| formula | case | functional | remark | result |
|---|---|---|---|---|
| outward migration of nitrogen at Rh(100) | subsurface (up to 2.15 Å deep) → surface, most stable site of each, for the weakest-bound N at 5.2 atoms/nm² (3/cell), others still adsorbed | RPBE + harmonic transition-state theory on rescaled rev-vdW-DF2 geometries and vibrations | not checked against measurements | log₁₀[k(200 °C)/s⁻¹] 12.0; log₁₀[k(300 °C)/s⁻¹] 12.2; log₁₀[k(400 °C)/s⁻¹] 12.4 |
| non-crystalline GeSe2 | reaction Ge-Se + HBr → Ge-Br + H-Se of one molecule with one Ge-Se bond, breaking one 2.39 Å bond, chosen for its low saddle-point energy, between an attacked Ge with 4 Se ligands and a leaving Se linking 2 Ge at an angle of 103° | transition-state theory on r2SCAN+rVV10 | not checked against measurements; a learned potential made the glass; may be several orders of magnitude too high; the highest of 3 saddles; a higher saddle may lie on the way; no tunnelling or back reaction | log10 of the rate constant in s⁻¹ from the pre-reaction complex at 25 °C 4.1 |